Calculations on a (001)-oriented surface of GeSiO4 (space group P2_1) (t_film = 21.1 Å) with HSE06@PBE yield an ionization potential (IP) of 9.51 eV. Calculations on Sc2BiAlO6 (space group R3) with DFT-LDA yield a computed E_gap of 2.51 eV. With DFT-LDA, we obtain for a (111)-oriented surface of vacancy-ordered double perovskite cesium hexaiodostannate (t_film = 7.0 Å) a specific surface energy of 0.12 J/m^2. Calculations on a neutral Ga antisite on the Se site (Ga_Se) (3-fold site) in GaTa4Se8 (space group F-43m) (26-atom supercell) with r²SCAN yield an average outward displacement of the defect's nearest neighbors of -0.212 Å and a displacement d_max of the most displaced host atom of 0.258 Å.